Q: What does EAM (force field) give for Zr2TiAl [No. 225]?
A: The volume is 20.5 Å³ per atom.

Q: What does DD-r²SCANH give for Bi2SSe2 [No. 12]?
A: The calculated widest gap near the Fermi level is 0.955 eV and the calculated gap between filled and empty levels is 0.955 eV.

Task: estimate the PBEsol result for substitutional arsenic on the selenium site (As_Se) in Cs2Li2ZrSe4 [No. 21] (site fraction 1/16).
Answer: net spin moment of the cell 1 μB and largest spin moment on one atom 0.382 μB

Task: estimate the GAM result for substitutional lanthanum on the barium site (La_Ba) in Ba2PdCuAl6 [No. 166] (site fraction 1/8).
Answer: density of states within about 0.4 eV of the Fermi level 0.373 states/eV per atom

Task: estimate the HSE06 result for Sc3Zr [No. 59].
Answer: calculated band gap 0.00 eV

Task: estimate the PET-OMat-S (machine-learned potential) result for neutral antisite zirconium on the titanium sublattice (Zr_Ti) (site 1 of 3) in Zr2Ti3NbN6 [No. 6] (24-atom supercell, elemental reference states).
Answer: formation energy 0.00 eV

Q: What does PBEsol give for Ce3Pt4Ge2Si2 [No. 71]?
A: The volume is 19.1 Å³ per atom.

Task: estimate the PBEsol result for neutral antisite zinc on the magnesium sublattice (Zn_Mg) (site 3 of 3) in Mg5CuZn4 [No. 123] (40 atoms per supercell).
Answer: density of states within about 0.4 eV of the Fermi level 0.301 states/eV per atom